monoclinic ZrO2 (P21/c), silicon atom occupying a zirconium lattice site complexed with a germanium atom occupying a zirconium lattice site (SiZr–GeZr), charge +1, spin 1/2, about C1 symmetry, nucleus: Zr with 7 O at 2.04 to 2.27 Å, 2.25 Å from the atom with the most spin
functional: HSE06
remark: the sign means little, as η is near 1
CQ(⁹¹Zr): 19.9 MHz
asymmetry parameter of the electric-field-gradient (EFG) tensor: 0.96

the reaction O2* → 2 O* on Rh(211) precovered with 1.7 (EtCp) per nm², 1.78 nm² cell
functional: harmonic transition-state theory on RPBE//rev-vdW-DF2
base-10 logarithm of the per-site reverse rate constant in s⁻¹ at 300 °C and unit coverages: -11.3

InP(100)-(2×2), ending in P dimers with one H each, etch step *PH + HCl(g) → Cl (on 2 In) + *PH-H (HCl splitting its H-Cl bond), 1.39 nm² cell
functional: r2SCAN+rVV10
ΔZPE of activation from the adsorbed state: -0.06 eV
ZPE(TS) − ZPE(separated reactants): -0.03 eV
zero-point correction to the adsorption energy before reaction: 0.03 eV
zero-point contribution to the reaction energy, referenced to the separated reactants and taken to the product: 0.05 eV

amorphous In-Ga-Zn oxide (In:Ga:Zn = 2:3:1), In atom (bonded to 4 O; 2.88 Å from the defect) at interstitial H (charge -1; as H on metal; nearest metals Ga at 1.5 Å, Ga at 2.5 Å, Ga at 2.7 Å, In at 2.9 Å and In at 3.2 Å)
functional: LAK on r2SCAN geometries
remark: such values missed their lab check, which had only other elements; a learned potential made the glass; usually not the lowest form at this charge
¹¹⁵In nuclear quadrupole coupling constant (C_Q): 278 MHz